Computed values

We ran optB88-vdW//r2SCAN+rVV10 on the reaction AlMe2(OiPr) → AlMe(OiPr)* + Me* (AlMe2(OiPr) = isopropoxodimethylaluminium) on native copper oxide modeled as Cu₂O(100) with 5.6 bridging OH nm⁻² (1.43 nm² of surface per supercell) (remark: r2SCAN+rVV10 missed its lab check on barriers; includes a rearrangement of the surface) and found that its activation energy Ea referenced to the adsorbed state is 1.15 eV. We ran r2SCAN+rVV10 on the reaction N-H* + WOCl4 → N-WCl4(OH)* on non-crystalline Si₃N₄ with 4.3 surface NH₂ and 4.3 surface NH per square nanometer (1.16 nm² of surface per supercell) (remark: this method missed its lab check on barriers; includes a surface proton's move; its edge-sharing tetrahedra may be unusually reactive; one patch of a glass that a learned potential made; other bonds change too; the slab has a lower form) and found that its activation energy Ea referenced to the adsorbed state is 1.34 eV.